TaCrN2 (space group Imm2, no. 44) by SCAN → density of states within about 0.2 eV of the Fermi level 0.519 states/eV per atom, mean Fermi velocity 2.739 10⁵ m/s
InAgSe (space group P4/mmm), at 15 GPa by WC → density of states within about 0.2 eV of the Fermi level 0.320 states/eV per atom, mean Fermi velocity 8.474 10⁵ m/s